First-principles data

TlAlF4 [C2/c], neutral F vacancy (1-fold site), 24-atom cell, from the pure elements / SevenNet-0 (machine-learned potential) / formation enthalpy: 4.8 eV
(001)-oriented RuNiAl surface [Cmcm], slab thickness = 9.4 Å / DFT-PBEsol / calculated band gap: 0.0 eV
Hf4Pt2NiPdGe4 [Cm] / DFT-HSE06 / volumetric mass density: 11.78 g/cm3 / average nearest-neighbor distance: 2.573 Å / length of lattice vector a: 14.14 Å / cell parameter along the b axis: 4.264 Å / lattice constant c: 7.402 Å / interaxial angle β in the conventional cell: 99.83 deg
(010)-oriented Ag4SiSe4 surface [Cm], slab thickness = 4.4 Å / DFT-r2SCAN / average nearest-neighbor distance: 2.418 Å / slab thickness between the outermost nuclei: 3.792 Å / minimum distance between any two atoms: 2.260 Å